Calculated properties

According to PET-OMAD-S (machine-learned potential), a neutral Ga-on-Zn antisite defect (4-fold site) in Ba₂Pd₄Zn₃Ga (P4̄m2) (30-atom cell, chemical potentials of the pure elements) has a formation enthalpy of -0.27 eV.

At the PET-MAD-S 1.6 (machine-learned potential) level, a neutral Ag-on-Au antisite defect in AuAg₂Sn (P4/mmm) (32-atom cell, chemical potentials of the pure elements) shows a formation enthalpy of 0.14 eV.

According to PET-MAD-S 1.6 (machine-learned potential), a neutral vacant Si site in PtSiSb (Pbca) (24-atom cell, chemical potentials of the pure elements) has a formation enthalpy of 1.80 eV.

At the GGA-PBEsol level, a neutral La self-interstitial in Mg₂LaZn₄ (I4/mmm) (28-atom cell, chemical potentials of the pure elements) shows a formation enthalpy of 4.92 eV.

At the HSE level, a neutral Bi-on-Sc antisite defect in ScBiO₃ (R3̄) (30-atom cell, chemical potentials of the pure elements) (remark: doubtful: it includes the strain energy of another functional's geometry) shows a formation enthalpy of 6.83 eV.

At the GGA-PBEsol level, a neutral vacant In site (next to 2 Hf, 4 In and 6 Ti) in HfTi₅In₆ (Immm) (36-atom cell, chemical potentials of the pure elements) shows a formation enthalpy of 2.34 eV.

At the rev-vdW-DF2 level, a neutral Ge-on-S antisite defect (site 2 of 4) in GeSb₂S₄ (R3m) (28-atom cell, chemical potentials of the pure elements) shows a formation enthalpy of 1.20 eV.

According to AM05, a neutral Zr-on-Ir antisite defect in Zr₄IrGa (P4/mcc) (24-atom cell, chemical potentials of the pure elements) (remark: doubtful: it includes the strain energy of another functional's geometry) has a formation enthalpy of 2.74 eV.

According to LDA, a neutral vacant S site in Ti₇As₂S₂ (Imm2) (33-atom cell, chemical potentials of the pure elements) (remark: doubtful: it includes the strain energy of another functional's geometry) has a formation enthalpy of 5.51 eV.

At the PET-OMat-S+D3(BJ) (machine-learned potential) level, a neutral Hf vacancy (next to 4 S and 2 Se) in Hf3TiS2Se6 (C2/m) (36-atom cell, from the pure elements) shows a formation enthalpy of 7.40 eV.

According to GGA-PBEsol, the neutral H interstitial in AgGa₇ (Fm3̄m) (Ag-rich limit, 32-atom supercell) has a formation enthalpy of 0.65 eV.

At the PET-OMat-S (machine-learned potential) level, a neutral vacant Ni site (site 4 of 4) in La₃YNi₈ (Cm) (36-atom cell, chemical potentials of the pure elements) shows a formation enthalpy of 1.49 eV.

According to r²SCAN, a neutral Y self-interstitial in Y₈CoIn₃ (P6₃mc) (24-atom cell, chemical potentials of the pure elements) has a formation enthalpy of 3.48 eV.

At the LDA level, a neutral P self-interstitial in Y₆As₂PTe₃ (P1̄) (36-atom cell, chemical potentials of the pure elements) (remark: doubtful: it includes the strain energy of another functional's geometry) shows a formation enthalpy of 0.94 eV.

According to r2SCAN+D3(BJ), a neutral vacant S site (4-fold site) in MgTa₂S₄ (Imm2) (35-atom cell, chemical potentials of the pure elements) has a formation enthalpy of 4.01 eV.

At the GGA-PBEsol level, a neutral P-on-As antisite in Ga2Al2P3As (C2) (32-atom cell, from the pure elements) shows a formation enthalpy of -0.24 eV.